With r²SCAN, we obtain for the neutral S vacancy in MgBaS2O8 (space group R-3) (48-atom cell) an average nearest-neighbor outward relaxation at the defect site of -0.199 Å and a maximum change in position of a host atom of 0.248 Å.
Calculations on Si substituting for Ga (4-fold site) in inverse spinel Ga2CuO4 (space group Imma) (1 in 8) with vdW-DF2 yield a total magnetic moment per cell of 3.042 μB and a largest on-site spin moment of 0.527 μB.